Computed values

cubic lead(II) titanate, started as Pmmm; PBE; energy relative to the P4mm structure 43.78 meV/atom